Calculated properties

HSE06 run on C vacancy near the interface of a SiO2 layer on 4H-SiC(11-20), 0.7 Å into the 4H-SiC from interface 1, at a site bonded to 4 Si (remark: one site in one model) finished: M_tot (spin) for charge state -1 = 1 μB, smallest Si-Si interatomic distance across the vacant site (charge state -1) = 2.51 Å, largest local magnetic moment by Hirshfeld analysis, on Si, charge state -1 = 0.39 μB